Formula, Symmetry, System, Functional, Remark, Result
Fe5NiO8, R-3m, biaxially strained by +1.5% in the (10-10) plane, DFT-PBE, "not the ground state; doubtful: the run may have ended in a false, metastable or unconverged electronic or spin state", D_calc 5.540 g/cm3; avg. NN distance rNN 1.938 Å; d_min(Fe–first shell) 1.927 Å; maximum first-shell Fe–neighbour separation r_max 1.999 Å; relative change in the (10-10) interplanar spacing -1.714 %
Ta3NbO10, Amm2, under uniaxial strain of +1% in the [100] direction, CHGNet 0.3.0 (machine-learned potential), -, "ΔE vs. the undeformed cell 0.754 meV/atom; σ (uniaxial, tension positive) 1.351 GPa"
Sn2Ge2P2IBr, -, "freestanding sheet, -1.5% in-plane biaxial strain", DFT-HSE06, doubtful, EA 4.1 eV
Ag2GeS3, Cmc21, -, DFT-r2SCAN, -, harmonic mean of the directional hole effective masses 0.954 m_e